Q: What does r²SCAN give for a Zn atom (bonded to 3 O at 1.80 to 1.97 Å) in amorphous InGaZnO4 of low density (4.75 g/cm³) (defect-free, quenched sample 6) (remark: such values missed their lab check; a learned potential made the glass)?
A: The C_Q(⁶⁷Zn) is 52.0 MHz and the EFG asymmetry parameter η is 0.79.